orthorhombic C7FeSi4V20 in Cmm2, No. 35, (130)-oriented surface; r2SCAN; specific surface energy 2.95 J/m^2
cubic HoRh2 in Fd-3m, No. 227, (331)-oriented surface; r2SCAN; vacuum work function 3.55 eV
NbGe in P213, (100) surface; PBEsol; vacuum work function 4.14 eV
CaFe4Al8 in I4/mmm; r2SCAN; B0 101 GPa